{"compound": "tetragonal Nb4N3", "space_group": "#139", "system": "interstitial vanadium atom", "method": "PBEsol on r²SCAN geometries", "remark": "not checked against measurements", "dissolution energy of V, referenced to bulk V [eV]": 5.01}
{"compound": "amorphous In-Ga-Zn oxide (In:Ga:Zn = 1:4:1)", "system": "O atom (neighbours Ga at 1.89 Å (which has 4 O), Ga at 2.00 Å (5 O), Ga at 2.01 Å (4 O), In at 2.43 Å (6 O); 2.69 Å from the defect) at an O vacancy holding one H (charge 0; as H on metal; the missing O was bonded to 2 Ga; nearest metals Ga at 1.7 Å, Ga at 2.1 Å, Ga at 2.7 Å, Zn at 2.8 Å and Zn at 3.1 Å)", "method": "LAK on r²SCAN geometries", "remark": "a learned potential made the glass; it may ionize in a larger cell; this form is never the stable one in HSE06", "integrated s spin density within the atom's PAW sphere [electrons]": 0.009, "on-site p spin magnetisation within the PAW radius [electrons]": 0.041}
{"compound": "single Al adatom on Al(111) with 25% of the surface-layer atoms replaced by Au", "method": "r²SCAN+rVV10", "remark": "the added element's arrangement is assumed", "minimum adatom–Al distance at the TS of the lowest-barrier hop [Å]": 2.61, "adatom height at the transition state of the easiest hop, relative to the clean surface's outermost atom [Å]": 2.11, "abs(μ_spin) on the adatom (Hirshfeld, easiest-hop saddle) [μ_B]": 0.00}
{"compound": "amorphous phase of In-Ga-Zn-O with 5:1:3 cation stoichiometry", "system": "O atom (bonded to 1 In and 3 Zn; to 1 In and 2 Zn without the defect; 2.21 Å from the defect) at an O vacancy (charge +2; the missing O was bonded to 2 In and 2 Zn; nearest metals In at 2.1 Å, Zn at 2.4 Å, In at 2.5 Å, Zn at 2.7 Å and Zn at 2.9 Å)", "method": "r2SCAN", "remark": "such values missed their lab check; a learned potential made the glass; includes a lasting rearrangement of the glass", "¹⁷O quadrupolar coupling constant C_Q [MHz]": -1.44, "quadrupole asymmetry parameter η": 0.57}
{"compound": "crystalline BAs (F-43m) containing 3.12 Ge_B impurities per hundred B sites (1.1×10²¹ cm⁻³)", "system": "periodic array of neutral dopants, at the undoped r2SCAN lattice, no spin-orbit coupling", "method": "LAK on r²SCAN geometries", "remark": "not checked against measurements", "EV(doped) − EV(undoped) with the host cores aligned [eV]": -0.031, "unfolded spectral weight of the valence band maximum [%]": 99, "Ge character at the top of the valence band [%]": 2.0, "change in CBM energy due to doping, with the host atom cores as reference [eV]": -0.117, "band-unfolding weight of the CBM state [%]": 97, "proportion of the CBM wavefunction residing on Ge [%]": 5.1}
{"compound": "a (001) superlattice of perovskite SrTiO3 and CaTiO3", "system": "3 and 1 cation planes in turn, stress-free, space group Pmc21, pseudocubic axes a ≤ b", "method": "r²SCAN+rVV10", "remark": "not checked against measurements; omits the quantum motion that keeps real SrTiO3 non-polar", "mean polar displacement Δ_Ti along a [Å]": 0.040, "average Ti polar off-centering along b [Å]": 0.040, "polar displacement parallel to c averaged over titanium sites [Å]": 0.000}
{"compound": "gas-phase ligand exchange Cu(dmap)2 + SiH2Cl2 → CuH(dmap) + SiHCl2OCH(CH2N(CH3)2)(CH3)", "system": "dmap: 1-dimethylamino-2-propoxide", "method": "r²SCAN-D4//ωB97X-D3(BJ)", "remark": "not checked against measurements", "doublet-path TS enthalpy at 298 K, elementary step 1 of 2, from separated reactants [kJ mol⁻¹]": -34.3}
{"compound": "the reaction (CH3)2NNH2* → CH3N(CH2)NH2* + H* on Mo(110) precovered with 3.6 PF3 per nm²", "system": "1.12 nm² cell", "method": "rev-vdW-DF2", "remark": "this method missed its lab check on clean surfaces' barriers", "reaction barrier measured from the adsorbed reactant [eV]": 0.63, "transition-state energy relative to that on the clean surface, both referenced to the gas phase [eV]": -0.31}